At the harmonic transition-state theory on r²SCAN+rVV10//rev-vdW-DF2 level, the reaction Ti(CH3)2Cp2* → Ti(cyclo[CCHCHCHCH])(CH3)2(Cp)* + H* on Si/Ti-terminated C54-TiSi2(131) (axes a < b < c) (remark: the same calculation in rev-vdW-DF2 missed its lab check on barriers) shows a base-10 logarithm of the forward reaction rate constant in s⁻¹ at 200 °C of 3.9, a base-10 logarithm of the forward reaction rate constant in s⁻¹ at 300 °C of 5.5, a base-10 logarithm of the forward reaction rate constant in s⁻¹ at 400 °C of 6.6 and a log10 of the reaction probability per gas-surface collision at 300 °C of 0.0.
At the r²SCAN with half a core hole level, an O atom (of a hydroxyl; neighbours In at 2.17 Å (which has 6 O), In at 2.17 Å (6 O); H at 0.973 Å; 0.97 Å from the defect) at interstitial H (charge +1; as a hydroxyl; nearest metals In at 2.4 Å, In at 2.6 Å, Ga at 2.9 Å, Ga at 3.0 Å and Zn at 3.2 Å) in a-InGaZnO₄ (low density, 5.24 g/cc) (1 eV broadening, energies calibrated against the measured ZnO peak) (remark: not checked against measurements; a learned potential made the glass) shows an oxygen K-edge photoabsorption cross section at peak 1 of 3 of 0.90 Mb, a X-ray absorption cross-section σ at the 2nd of 3 O K-edge peaks of 1.17 Mb and an O K-edge XAS peak height (absolute cross section, 3rd of 3 peaks) of 0.98 Mb.
At the PBEsol on r²SCAN geometries level, the Al recoil in AlAs (F-43m) (17.2 eV PKA bonded to 4 As, 144-atom supercell, 0 K, recoil along [1 1 0.17], 28° from the direction to a bonded neighbor, impact parameter 0.5 Å relative to the Al atom 4.0 Å ahead, single trajectory) (remark: not checked against measurements) shows an excess energy of the relaxed damaged cell over the undamaged cell of 4.61 eV.
According to DFT-HSE06, the B_Ge–Sb_Ge center in Ge (at the measured lattice, charge 0, C3v symmetry, local vibrational mode: the highest of 2, 2-fold degenerate) has a harmonic vibrational frequency (64-site supercell, single k-point) of 578 1/cm.
At the DD-PBE0 on HSE06 geometries level, the B_Al–V_N center in AlN (charge 0, spin 1/2, about Cs symmetry, nucleus: Al with 4 N at 1.88 to 1.91 Å, 2.87 Å from the atom with the most spin, mean of 2 alike, the lower in isotropic coupling's size of 2 such) shows a ²⁷Al nuclear quadrupole coupling constant (NQCC) of 2.35 MHz and a site spin magnetisation (Voronoi-cell integration) of 0.014 electrons.
At the RPBE on rescaled rev-vdW-DF2 geometries level, O out-diffusion at the Ru(10-11) surface (adsorbed oxygen at 4.5 atoms per nm² (3 per cell), only the most loosely bound atom below the surface, moving from its most favorable site between 2.15 and 4.3 Å deep to the most favorable one at most 2.15 Å deep) (remark: not checked against measurements) shows an overall activation energy (no ZPE) of 1.44 eV.
According to r²SCAN+rVV10, a RuAl(110)/FE-Hf₀.₅Zr₀.₅O₂(001) (Pca2_1)/RuAl(110) junction at zero bias (short circuit) (8 cation planes thick, ordered alloy, CsCl-type RuAl strained to fit the film, abrupt single-domain model, polarization counted from cubic fluorite, with 1/2 H added for each outermost cation at its top interface, polarized toward the top interface, at the interface that the polarization points toward) (remark: not checked against measurements) has a surface density of contacts between the film's Hf and the electrode's Al of 6.3 per nm², a minimum distance between Hf in the film and Al in the electrode of 2.94 Å and a mean contact distance d(Hf_film–Al_electrode) of 3.12 Å.
According to r²SCAN with a full core hole, an O atom (neighbours Ga at 1.85 Å (which has 4 O), In at 2.06 Å (4 O), Zn at 2.06 Å (4 O); 3.37 Å from the defect) at an O vacancy (charge +2; the missing O was bonded to 1 In, 1 Ga and 1 Zn; nearest metals Ga at 2.0 Å, Zn at 2.3 Å, In at 2.8 Å, Ga at 3.1 Å and Zn at 3.1 Å) in amorphous phase of In-Ga-Zn-O with 1:4:1 cation stoichiometry (remark: such values missed their lab check; a learned potential made the glass; includes a lasting rearrangement of the glass) has an O K-edge NEXAFS onset shift referenced to the same atom without the defect of -0.21 eV and a centre-of-gravity shift of the O K-edge absorption spectrum with respect to the same atom in the defect-free cell of -0.38 eV.
According to ωB97M-V//ωB97X-D3(BJ), the gas-phase abstraction Ir(ethylcyclopentadienyl)(CO)2 + NH₂ → Ir(cyclo[C(CH₂CH₂)CHCHCHCH])(CO)₂ + NH₃ (remark: this method missed its lab check on activation energies) has an enthalpy of activation at 298 K (doublet pathway, from separated reactants) of 28.9 kJ/mol.
At the RPBE//r²SCAN+rVV10 level, the reaction Mg* + 2 Cl* + 2 CH3SH(g) → Mg vacancy + Mg(SCH3)2(g) + 2 HCl(g) at a top Mg atom (originally bonded to 5 Cl) on (10-14)-oriented MgCl₂ surface (periodic surface cell, 1.56 nm² in area) (remark: r2SCAN+rVV10 missed its lab check on which materials etch) shows an energy of the overall reaction per atom removed of 3.68 eV.
At the RPBE//r²SCAN+rVV10 level, the reaction In(CH3CN)* + CH3CN(g) → In(CH3CN)2* at a top In atom (originally bonded to 6 F) on (01-12)-oriented InF₃ surface (periodic surface cell, 1.17 nm² in area) (remark: not checked against measurements; a state may be metastable) shows an energy of reaction for ligand uptake of 0.70 eV.
According to r²SCAN ΔSCF on r²SCAN+rVV10 geometries, a Sn atom (bonded to 3 Cl, and to 2 O of the surface) of intact adsorbed SnCl4 on bare (0001) surface of α-Al₂O₃ (at a coverage of 0.73/nm²) (remark: not checked against measurements; partly dissociated, with a bond stretched by over 18%; at best metastable, as a reacted form is lower; less sure, as electrons probably drifted into a level that the hole pulls down) has a Sn 3d5/2 binding energy shift relative to Sn bonded to 4 Cl in gas-phase SnCl₄ of -2.27 eV and a final-state term of ΔBE(Sn 3d5/2) vs. gas-phase SnCl₄ (reference Sn bonded to 4 Cl) of -1.22 eV.